| crystal | space group | system | method | remark | result |
|---|---|---|---|---|---|
| orthorhombic Co1 Ge2 Ni5 | Pbam, no. 55 | Si_Ge, 1/8 substitution | DFT (LDA) | - | DOS within ~0.4 eV of EF 0.957 states/eV per atom; spin polarization P close to the Fermi level -17.11 %; net magnetic moment of the simulation cell (spin only) 3.407 μ_B; max. atomic spin moment ms 0.415 μ_B |
| nine-layer rhombohedral barium ruthenium trioxide | - | Rb_Ba (site 2 of 2), 1/6 substitution | DFT (LDA) | - | DOS within ~0.4 eV of EF 0.599 states/eV per atom |
| orthorhombic Mo1 Si1 Ta1 | Ima2, no. 46 | (010) face, 12.0 Å thick | hybrid DFT (HSE06) | - | work function Φ 3.81 eV |
| Rb3RhF6 | P-1 | neutral Rb interstitial, 30-atom cell | r2SCAN+D3(BJ) | - | net magnetic moment of the simulation cell (spin only) 1 μ_B; max. atomic spin moment ms 0.749 μ_B |
| rhombohedral Ag2 Sr1 Zn1 | R3m, no. 160 | (11-20) face, 6.8 Å thick | hybrid DFT (HSE06) | doubtful: the cells may differ in a second way, such as a distortion that only some of them made, so their differences needn't come from the stated change | work function Φ 2.92 eV |
| Y8P4Te3Se | Imm2 | - | DFT-PBEsol | - | E_f -1.69 eV/atom |
| monoclinic As2 Cs2 Ga2 O1 | C2/m, no. 12 | (110) face, 11.4 Å thick | HISS+SOC | doubtful: it includes the strain energy of another functional's geometry | surface energy σ 0.33 J m-2 |
| monoclinic Hf1 N4 Ti1 Zr2 | C2/m, no. 12 | (010) face, 4.7 Å thick | PET-MAD-S 1.6 (machine-learned potential) | - | surface energy σ 2.96 J m-2 |
| V6MoAl | Pm-3 | neutral Mo-on-V antisite, 32-atom cell | hybrid DFT (HSE06) | - | DOS within ~0.4 eV of EF 0.679 states/eV per atom |
| Ti2InN | P63/mmc | Hf substituting for Ti, 1 in 16 | hybrid DFT (HSE06) | doubtful: the cell isn't fully relaxed | DOS within ~0.4 eV of EF 0.386 states/eV per atom |
| hexagonal Mn1 Pb2 Zr6 | P-62m, no. 189 | - | DFT-PBEsol | - | elastic stiffness coefficient c33 130.8 GPa; elastic stiffness coefficient c44 56.14 GPa; frequency of the highest optical mode at Γ in the computed cell 207.4 cm^-1; VRH Poisson's ratio 0.338 |
| tetragonal Ag1 Ca1 La1 Mg1 | P4mm, no. 99 | (110) face, 10.6 Å thick | DFT-PBEsol | - | calculated VBM–CBM gap 0.00 eV |
| Cs6OTe2 | Fm-3m | As substituting for Te, 25% As | DFT-PBEsol | - | net magnetic moment of the simulation cell (spin only) 1 μ_B; max. atomic spin moment ms 0.800 μ_B |
| Ti2TaMoS8 | Imm2 | - | rev-vdW-DF2 | - | lattice parameter along the a axis 3.286 Å; lattice constant b 24.14 Å; cell parameter along the c axis 5.694 Å; density ρ 4.626 g cm⁻³; mean NN distance 2.420 Å; mean interatomic distance between titanium and its 6 nearest neighbouring atoms 2.428 Å |
| LaPdSi | P63/mmc | (11-20) surface, 8.4 Å film | r2SCAN+rVV10+SOC | - | work function Φ 3.83 eV |
| cubic Ca1 La1 Pt4 | F-43m, no. 216 | Ni_Pt, 1/16 substitution | MACE-MPA-0 (machine-learned potential) | - | energy of substitution 0.83 eV |